- Cu<sub>3</sub>Ag<sub>3</sub>Sn<sub>2</sub>Bi<sub>2</sub> in No. 6: r2SCAN-L (remark: doubtful) density of states N(E) averaged over approximately E<sub>F</sub> ± 0.2 eV 0.399 states/eV per atom
- FePd<sub>7</sub> in No. 225, +1.5% biaxial strain in the (110) plane: r2SCAN density of states N(E) averaged over approximately E<sub>F</sub> ± 0.2 eV 1.047 states/eV per atom, spin polarization P close to the Fermi level -58.82 %, highest spin magnetic moment among all atomic sites 3.648 μ_B, orbital contribution to the magnetic moment of the most magnetic element 0.066 μ_B, strain energy per atom 5.827 meV atom⁻¹, average in-plane stress (tensile positive) 4.209 GPa
- ZrTiGe in No. 189, at 5 GPa: LDA density of states N(E) averaged over approximately E<sub>F</sub> ± 0.2 eV 0.694 states/eV per atom
- TaAl8 in I4/mmm: optB86b-vdW density of states N(E) averaged over approximately E<sub>F</sub> ± 0.2 eV 0.566 states/eV per atom
- CrRuFe<sub>2</sub> in No. 123, +0.8% uniaxial strain along [110]: BEEF-vdW (remark: doubtful) density of states N(E) averaged over approximately E<sub>F</sub> ± 0.2 eV 1.208 states/eV per atom, mean Fermi speed 3.054 10⁵ m/s, spin polarization P close to the Fermi level -24.07 %, highest spin magnetic moment among all atomic sites 2.167 μ_B, strain energy per atom 0.600 meV atom⁻¹, uniaxial stress (+ tensile, − compressive) 1.932 GPa
- Sc5AsS4 in Immm: SCAN+rVV10 density of states N(E) averaged over approximately E<sub>F</sub> ± 0.2 eV 0.450 states/eV per atom
- TaV<sub>4</sub>Mo in No. 65: WC density of states N(E) averaged over approximately E<sub>F</sub> ± 0.2 eV 1.270 states/eV per atom
- layered LiNiO<sub>2</sub> in No. 166: r2SCAN density of states N(E) averaged over approximately E<sub>F</sub> ± 0.2 eV 0.527 states/eV per atom, mean Fermi speed 1.808 10⁵ m/s, spin polarization P close to the Fermi level 100 %, highest spin magnetic moment among all atomic sites 0.943 μ_B